Calculated properties

Crystal; Case; Method; Remark; E_bind per atom, free-atom reference (positive = stable) [eV]; Energy required to break up into separate 4- and 2-atom clusters on the surface [eV]
cluster of 6 Al atoms on α-cristobalite SiO2(101) terminated by 2.4 OSi(CH3)3 and 2.4 OH groups per square nanometer; lowest form found, unreacted with the surface; HSE06+D3(BJ)//r2SCAN+rVV10; "the same calculation in r2SCAN+rVV10 missed its lab check; may include a change of the surface itself; an atom lies within the surface; rests on an intact structure that is metastable against reacting with the surface"; 2.11; 2.84